{"compound": "triclinic CeB2O4Cl", "space_group": "P-1", "method": "r2SCAN+U", "number of 5d electrons per cerium atom in filled states": 1.1, "Ce 5d-band center vs. VBM (occupied states) [eV]": -4.63, "number of 4f electrons per cerium atom in filled states": 1.2, "Ce 4f-band center vs. VBM (occupied states) [eV]": -0.25, "number of 2p electrons per boron atom in filled states": 1.1, "B 2p-band center vs. VBM (occupied states) [eV]": -7.32}
{"compound": "tetragonal EuRu2Ge2", "space_group": "I4/mmm", "method": "r2SCAN", "number of 4s electrons per germanium atom in filled states": 1.3, "occupied Ge 4s band center relative to the Fermi level [eV]": -9.09, "number of 4p electrons per germanium atom in filled states": 2.7, "occupied Ge 4p band center relative to the Fermi level [eV]": -3.27}
{"compound": "cubic MnCo3H4", "space_group": "Pm-3m", "method": "r2SCAN", "number of 3d electrons per manganese atom in filled states": 5.8, "occupied Mn 3d band center relative to the Fermi level [eV]": -2.84, "number of 3d electrons per cobalt atom in filled states": 7.9, "occupied Co 3d band center relative to the Fermi level [eV]": -2.18, "number of 1s electrons per hydrogen atom in filled states": 1.2, "occupied H 1s band center relative to the Fermi level [eV]": -8.12}
{"compound": "orthorhombic KZnGaF6", "space_group": "Imma", "method": "r2SCAN", "number of 3p electrons per potassium atom in filled states": 6.0, "K 3p-band center vs. VBM (occupied states) [eV]": -11.58, "number of 3d electrons per zinc atom in filled states": 10, "Zn 3d-band center vs. VBM (occupied states) [eV]": -2.95, "number of 4s electrons per gallium atom in filled states": 0.4, "Ga 4s-band center vs. VBM (occupied states) [eV]": -6.69}
{"compound": "monoclinic IrVTe4", "space_group": "Cm", "method": "r2SCAN+rVV10", "number of 5p electrons per tellurium atom in filled states": 4.2, "occupied Te 5p band center relative to the Fermi level [eV]": -3.14}
{"compound": "triclinic Ga27As25N2", "space_group": "P1", "method": "r2SCAN", "number of 4s electrons per gallium atom in filled states": 1.0, "Ga 4s-band center vs. VBM (occupied states) [eV]": -7.06, "number of 4p electrons per gallium atom in filled states": 1.7, "Ga 4p-band center vs. VBM (occupied states) [eV]": -4.21, "number of 4s electrons per arsenic atom in filled states": 1.4, "As 4s-band center vs. VBM (occupied states) [eV]": -11.02}
{"compound": "monoclinic La4RhPt", "space_group": "C2/c", "method": "r2SCAN", "number of 5d electrons per lanthanum atom in filled states": 2.1, "occupied La 5d band center relative to the Fermi level [eV]": -1.76, "number of 4f electrons per lanthanum atom in filled states": 0.2, "occupied La 4f band center relative to the Fermi level [eV]": -2.18, "number of 4d electrons per rhodium atom in filled states": 8.3, "occupied Rh 4d band center relative to the Fermi level [eV]": -2.81}
{"compound": "tetragonal Sr2NiPd3Sn4", "space_group": "P-4m2", "method": "r2SCAN", "number of 5p electrons per tin atom in filled states": 3.0, "occupied Sn 5p band center relative to the Fermi level [eV]": -2.76}
{"compound": "monoclinic C7H17CoF3N5O6S", "space_group": "P21", "method": "r2SCAN+rVV10", "number of 3d electrons per cobalt atom in filled states": 7.4, "Co 3d-band center vs. VBM (occupied states) [eV]": -1.03, "number of 2p electrons per carbon atom in filled states": 2.4, "C 2p-band center vs. VBM (occupied states) [eV]": -5.86, "number of 2p electrons per oxygen atom in filled states": 4.8, "O 2p-band center vs. VBM (occupied states) [eV]": -3.61}
{"compound": "monoclinic KTa2Te4", "space_group": "C2/m", "method": "r2SCAN+rVV10", "number of 5p electrons per tellurium atom in filled states": 4.4, "occupied Te 5p band center relative to the Fermi level [eV]": -2.79}
{"compound": "Cs2Rb2PtO4", "space_group": "C2/m", "method": "r2SCAN", "number of 2p electrons per oxygen atom in filled states": 5.1, "O 2p-band center vs. VBM (occupied states) [eV]": -2.61}
{"compound": "rhombohedral Y4IrPd2", "space_group": "R-3m", "method": "r2SCAN", "number of 4d electrons per yttrium atom in filled states": 2.0, "occupied Y 4d band center relative to the Fermi level [eV]": -2.30, "number of 5d electrons per iridium atom in filled states": 8.1, "occupied Ir 5d band center relative to the Fermi level [eV]": -2.66, "number of 4d electrons per palladium atom in filled states": 9.3, "occupied Pd 4d band center relative to the Fermi level [eV]": -3.64}